| crystal | symmetry | case | method | remark | result |
|---|---|---|---|---|---|
| tetragonal VIr | - | - | WC+SOC | - | density of states within about 0.2 eV of the Fermi energy 1.098 states/eV per atom; average electron speed at the Fermi level 4.309 10⁵ m/s |
| Mn2CoGe | F-43m | - | hybrid DFT (HSE06) | doubtful: the run may have ended in a false, metastable or unconverged electronic or spin state | density of states within about 0.2 eV of the Fermi energy 0.164 states/eV per atom; spin polarization near E_F 65.79 %; highest spin magnetic moment among all atomic sites 3.984 Bohr magnetons |
| ordered BaMg0.5Cd1.5Ge2 | C222 | -1% biaxial strain in the (001) plane | PBEsol+D3(BJ) | doubtful | density of states within about 0.2 eV of the Fermi energy 0.333 states/eV per atom |
| TiHg | Pmma | - | DFT (r2SCAN) | - | density of states within about 0.2 eV of the Fermi energy 0.494 states/eV per atom; average electron speed at the Fermi level 4.056 10⁵ m/s; spin polarization near E_F 20.04 %; highest spin magnetic moment among all atomic sites 1.230 Bohr magnetons |
| ZrTiPd2Cu2Al2 | P-4m2 | - | DFT (r2SCAN) | - | density of states within about 0.2 eV of the Fermi energy 0.440 states/eV per atom |
| PtIr2Cu | P4/mmm | - | PBEsol+SOC | doubtful | density of states within about 0.2 eV of the Fermi energy 1.139 states/eV per atom; average electron speed at the Fermi level 3.235 10⁵ m/s |
| Al4N3As | Pmm2 | - | DFT-PBEsol | - | density of states within about 0.2 eV of the Fermi energy 0.109 states/eV per atom |
| Ti4CdC2P | P-6m2 | on the lattice of Ti4InC2P | hybrid DFT (HSE06) | - | density of states within about 0.2 eV of the Fermi energy 0.425 states/eV per atom |
| Hf2Nb2CN2 | Imm2 | - | hybrid DFT (HSE06) | - | density of states within about 0.2 eV of the Fermi energy 0.249 states/eV per atom |
| ordered CuIn0.5Ga0.5 | P4/mmm | - | DFT (r2SCAN) | - | density of states within about 0.2 eV of the Fermi energy 0.328 states/eV per atom; Drude plasma energy ħω_p averaged over directions 8.083 eV; Drude ħω_p (ab-plane component) 8.682 eV; free-carrier plasma energy in the c direction 6.726 eV; ρ × λ (directional average) 8.718 10⁻¹⁶ Ω m²; ρλ perpendicular to the c-axis 7.843 10⁻¹⁶ Ω m² |
| Zr4AgZn | P4/mmm | - | DFT (r2SCAN) | - | density of states within about 0.2 eV of the Fermi energy 0.761 states/eV per atom; Drude plasma energy ħω_p averaged over directions 3.332 eV; Drude ħω_p (ab-plane component) 3.511 eV; free-carrier plasma energy in the c direction 2.941 eV; ρ × λ (directional average) 15.49 10⁻¹⁶ Ω m²; ρλ perpendicular to the c-axis 13.96 10⁻¹⁶ Ω m² |
| Cd2Fe3Si | R-3m | +2.4% biaxial strain in the (0001) plane | hybrid DFT (HSE06) | - | density of states within about 0.2 eV of the Fermi energy 0.269 states/eV per atom; spin polarization near E_F -42.70 %; highest spin magnetic moment among all atomic sites 3.024 Bohr magnetons; mean in-plane stress σ_∥ (positive = tensile) 4.941 GPa |